DFT results

Formula, System, Functional, Remark, Acceptor ionization energy (0/−) [eV], Transition level ε(0/−) measured down from the CBM [eV]
α-quartz silicon dioxide, "defect pair of a Ge substitutional on Si and a B substitutional on Si, total magnetization (μB): 1 for q = 0, 0 for q = -1", HISS, this method missed its lab check, 2.60, 6.38